HSE06 run on MnTi2Se4 [C2/m] finished: computed band gap = 0.8 eV